| compound | space group | method | remark | result |
|---|---|---|---|---|
| rhombohedral Fe₂BaP₂O₈ | No. 148 | MACE-MPA-0 (machine-learned potential) | - | shear modulus (Hill average) 26.76 GPa; Young's modulus (Hill average) 71.37 GPa; elastic constant C11 154.5 GPa; elastic constant C12 73.83 GPa; elastic constant C13 42.76 GPa; elastic constant C33 74.62 GPa |
| HfU3N4 | Pm-3m | MACE-MPA-0 (machine-learned potential) | - | shear modulus (Hill average) 87.96 GPa; Young's modulus (Hill average) 234.3 GPa; highest zone-centre vibration of the computed cell 420.4 cm⁻¹; energy of mixing from UN and HfN in the Fm-3m structure 8.972 meV/atom; Poisson's ratio (Hill average) 0.332; longitudinal speed of sound in a polycrystal 4.944 km/s |
| monoclinic Hg₂TeO₄ | No. 13 | MACE-MPA-0+D3(BJ) (machine-learned potential) | - | shear modulus (Hill average) 7.85 GPa; Young's modulus (Hill average) 21.49 GPa; highest zone-centre vibration of the computed cell 770.2 cm⁻¹; Poisson's ratio (Hill average) 0.370 |
| monoclinic AuAgTe | No. 12 | PET-OMat-S (machine-learned potential) | doubtful: it relaxed to a cell whose proportions differ from the given one's by over 8% | shear modulus (Hill average) 8.36 GPa; Young's modulus (Hill average) 22.07 GPa; Poisson's ratio (Hill average) 0.320; longitudinal speed of sound in a polycrystal 1.849 km/s; transverse speed of sound in a polycrystal 0.950 km/s; elastic Debye temperature 107.1 K |
| rhombohedral SnPbSSe | No. 166 | PBEsol | - | shear modulus (Hill average) 32.18 GPa; Young's modulus (Hill average) 81.28 GPa; elastic constant C11 97.71 GPa; elastic constant C12 29.21 GPa; elastic constant C13 44.48 GPa; elastic constant C33 82.70 GPa |
| cubic SnTiBa₂O₆ | No. 225 | PBEsol | - | shear modulus (Hill average) 103.6 GPa; Young's modulus (Hill average) 257.3 GPa; energy of mixing from BaTiO3 and BaSnO3 in the P4mm structure -7.581 meV/atom; Poisson's ratio (Hill average) 0.241; longitudinal speed of sound in a polycrystal 6.715 km/s; transverse speed of sound in a polycrystal 3.920 km/s |
| orthorhombic Pb₃Se₂S | No. 63 | MACE-MPA-0 (machine-learned potential) | - | shear modulus (Hill average) 19.42 GPa; Young's modulus (Hill average) 50.97 GPa; highest zone-centre vibration of the computed cell 171.8 cm⁻¹; energy of mixing from PbS and PbSe in the P63/mmc structure -1.726 meV/atom; Poisson's ratio (Hill average) 0.312; longitudinal speed of sound in a polycrystal 3.058 km/s |
| rhombohedral Al₂Ga₃P₃Sb₂ | No. 160 | PET-OMAD-S (machine-learned potential) | - | shear modulus (Hill average) 33.10 GPa; Young's modulus (Hill average) 84.92 GPa; elastic constant C11 110.0 GPa; elastic constant C12 42.47 GPa; elastic constant C13 38.18 GPa; elastic constant C33 129.8 GPa |